Relaxed structures from a DFT study of the aqueous cleavage of the Hf-O bond of Hf(OH)3-OHf(OH)3 (a cluster model of HfO2) by H2O2 (keeping its O-O bond); 3 further explicit waters

They can include metastable forms and fragments. Learned potentials proposed many of the starting structures.

An intermediate (14 H, 2 Hf and 12 O atoms, singlet), relaxed in B3LYP-D4 in a continuum of water:
28
pbc="F F F"
O 2.403 -1.559 1.541
Hf 1.811 -0.692 -0.537
O 1 0.195 -2.188
O 2.8 -2.166 -1.493
O 0.355 0.408 0.623
Hf -1.814 0.739 0.656
O 3.359 0.538 -0.218
O -1.787 1.456 2.588
O -3.689 1.379 0.171
O -2.064 -1.26 0.026
O -2.278 -1.091 1.49
O -1.08 2.978 0.435
O -1.378 1.081 -1.592
O 0.226 -2.241 -0.229
H 1.947 -2.369 1.823
H 3.346 -1.702 1.725
H 2.492 -3.048 -1.741
H -0.756 -1.89 -0.13
H -1.928 0.827 3.308
H -2.038 0.698 -2.189
H -1.234 3.389 -0.431
H 1.146 -0.144 -3.082
H 4.026 0.543 0.481
H -1.421 3.603 1.094
H 0.786 0.963 1.291
H -0.479 0.739 -1.901
H -3.972 1.645 -0.714
H 0.22 -3.019 -0.807

An intermediate (14 H, 2 Hf and 12 O atoms, singlet), relaxed in B3LYP-D4 in a continuum of water:
28
pbc="F F F"
O 2.526 -1.592 1.519
Hf 1.795 -0.828 -0.566
O 0.96 0.034 -2.235
O 2.878 -2.228 -1.553
O 0.395 0.437 0.56
Hf -1.75 0.768 0.632
O 3.33 0.459 -0.272
O -1.835 1.506 2.535
O -3.648 1.206 0.071
O -1.95 -1.351 0.051
O -2.128 -1.087 1.492
O -1.124 2.999 0.41
O -1.323 1.073 -1.608
O 0.323 -2.293 -0.124
H 2.998 -0.972 2.098
H 1.861 -2.031 2.074
H 2.556 -3.088 -1.855
H -0.989 -1.821 -0.026
H -1.996 0.887 3.26
H -2.024 0.786 -2.213
H -1.269 3.409 -0.458
H 1.076 -0.352 -3.114
H 3.966 0.542 0.449
H -1.472 3.619 1.071
H 0.876 1.111 1.063
H -0.455 0.663 -1.939
H -3.973 1.328 -0.83
H 0.396 -3.184 -0.491

An intermediate (14 H, 2 Hf and 12 O atoms, singlet), relaxed in B3LYP-D4 in a continuum of water:
28
pbc="F F F"
O 2.406 -1.661 1.487
Hf 1.681 -0.833 -0.577
O 0.872 0.089 -2.226
O 2.703 -2.251 -1.605
O 0.337 0.448 0.592
Hf -1.795 0.872 0.668
O 3.257 0.398 -0.265
O -1.857 1.582 2.582
O -3.673 1.399 0.118
O -2.077 -1.229 0.054
O -2.239 -0.981 1.5
O -1.363 1.206 -1.566
O -1.09 3.08 0.494
O 0.158 -2.25 -0.147
H 2.067 -2.53 1.757
H 3.356 -1.664 1.686
H 2.348 -3.095 -1.915
H -1.133 -1.733 -0.036
H -2.072 0.964 3.294
H -0.513 3.313 -0.252
H -0.513 0.767 -1.909
H 0.967 -0.282 -3.114
H 3.89 0.453 0.462
H -2.076 0.962 -2.174
H 0.841 1.084 1.122
H -0.687 3.47 1.287
H -3.991 1.555 -0.781
H 0.195 -3.134 -0.536

An intermediate (14 H, 2 Hf and 12 O atoms, singlet), relaxed in B3LYP-D4 in a continuum of water:
28
pbc="F F F"
O -1.048 -1.686 -1.244
Hf 0.527 -1.869 0.342
O 0.96 -3.68 -0.304
O 1.921 -0.851 -0.77
O -0.33 0.056 0.844
Hf -0.766 2.001 -0.097
O -1.507 0.756 -1.613
O -2.45 2.338 0.94
O 0.664 2.792 1.214
O 2.402 2.32 -0.665
O 1.309 1.568 -1.237
O -1.353 -2.673 1.449
O 1.442 -1.983 2.133
O -0.782 3.677 -1.229
H -0.902 -2.174 -2.068
H 0.945 -4.546 -0.721
H 2.436 -1.289 -1.462
H -1.565 1.073 -2.525
H -0.438 0.13 1.805
H 0.882 2.293 2.014
H 1.963 2.619 0.19
H 1.59 0.586 -1.084
H -2.107 -2.945 0.9
H -1.213 -3.389 2.091
H -2.557 2.967 1.666
H 1.397 -1.312 2.827
H -1.274 -0.7 -1.486
H -0.146 3.921 -1.914

The products' complex (14 H, 2 Hf and 12 O atoms, singlet), relaxed in B3LYP-D4 in a continuum of water:
28
pbc="F F F"
O -1.576 -0.642 -0.69
Hf -2.164 -1.045 1.447
O 0.01 -1.638 1.547
O -2.677 -2.884 0.807
O -1.191 0.984 1.664
Hf 2.033 0.764 -1.16
O 2.217 -0.109 -2.973
O 3.866 1.348 -0.522
O -2.235 -1.315 3.433
O 0.549 1.728 -0.047
O -0.018 1.277 -1.357
O 2.198 2.856 -2.252
O 1.894 -0.963 -0.056
O -3.948 -0.148 1.271
H -0.946 0.117 -0.982
H 0.408 -1.672 2.43
H -2.066 -3.616 0.649
H -1.396 -1.405 -1.259
H 4.273 2.223 -0.563
H 1.5 3.049 -2.9
H 3.036 3.05 -2.701
H 0.75 -1.357 0.898
H 1.526 -0.247 -3.634
H -0.468 1.284 1
H -1.802 1.73 1.767
H 2.346 -1.768 -0.35
H -1.83 -1.998 3.983
H -4.289 0.398 0.55

The reactants' complex (14 H, 2 Hf and 12 O atoms, singlet), relaxed in B3LYP-D4 in a continuum of water:
28
pbc="F F F"
O 0.679 -3.652 1.49
Hf 0.72 -1.712 1.184
O -1.188 -0.039 -1.465
O -0.973 -1.28 2.259
O 0.694 0.431 0.736
Hf -0.654 1.823 -0.234
O -2.018 0.883 1.321
O 0.558 2.221 -1.836
O -2.355 2.645 -0.919
O 2.443 -0.423 -2.199
O 1.64 0.232 -3.207
O 2.498 -1.33 2.054
O 0.598 -1.873 -0.887
O -0.011 3.298 0.965
H 0.658 -4.606 1.604
H -0.558 -0.813 -1.332
H -1.534 -1.994 2.593
H -2.958 0.785 1.111
H 1.522 0.867 0.99
H -3.265 2.57 -0.605
H 1.777 -0.996 -1.724
H 1.239 1.005 -2.703
H -2.086 -0.386 -1.36
H 3.026 -2.049 2.428
H 1.173 2.967 -1.794
H -1.7 0.01 1.733
H -0.412 4.172 1.064
H 0.487 -2.756 -1.269
